With r²SCAN, we obtain for Co2Pt3Zn (space group P4/mmm) a reflectance at 450 nm of 59 %, a reflectance at 550 nm of 60 %, a reflectance at 633 nm of 59 % and a reflectance at 650 nm of 59 %.